Pt3Cu (space group I4/mmm, #139), fixed Co3Cu cell; PBEsol (remark: without LO-TO splitting); highest phonon wavenumber at q = 0 (without LO–TO splitting) 381 1/cm
Sn3S2Se4 (space group P3m1, #156), uniaxial [0001] strain of -0.5%; HSE06+D3(BJ) (remark: without LO-TO splitting); highest phonon wavenumber at q = 0 (without LO–TO splitting) 338 1/cm
Cu2Si (space group Immm); LDA (remark: without LO-TO splitting); highest phonon wavenumber at q = 0 (without LO–TO splitting) 302 1/cm
SnPbSi (space group Imm2); PBEsol (remark: without LO-TO splitting); highest phonon wavenumber at q = 0 (without LO–TO splitting) 353 1/cm
Ti3In (space group Pm-3n); PBEsol (remark: without LO-TO splitting); highest phonon wavenumber at q = 0 (without LO–TO splitting) 315 1/cm
RhAu (space group I41/amd, #141), fixed RhPt cell; HISS (remark: without LO-TO splitting); highest phonon wavenumber at q = 0 (without LO–TO splitting) 246 1/cm
Zr2PdAl3 (space group R-3m), +3% uniaxial strain along [1-100], other dimensions held; PBEsol (remark: without LO-TO splitting); highest phonon wavenumber at q = 0 (without LO–TO splitting) 429 1/cm
TiRh2Al3 (space group P4/mmm, #123), biaxially strained by -0.75% in the (001) plane; HSE06 (remark: without LO-TO splitting); highest phonon wavenumber at q = 0 (without LO–TO splitting) 394 1/cm
Ba2PtAu (space group Amm2, #38), under 1.5 GPa pressure; SevenNet-l3i5 (machine-learned potential) (remark: without LO-TO splitting); highest phonon wavenumber at q = 0 (without LO–TO splitting) 96 1/cm
AgAlSSe (space group I212121, #24); SG4 (remark: without LO-TO splitting); highest phonon wavenumber at q = 0 (without LO–TO splitting) 425 1/cm
BaFCl (space group P-6m2, #187); PBEsol (remark: without LO-TO splitting); highest phonon wavenumber at q = 0 (without LO–TO splitting) 289 1/cm
Ba2LaNbO6 (space group I4/m); HSE06 (remark: without LO-TO splitting); highest phonon wavenumber at q = 0 (without LO–TO splitting) 784 1/cm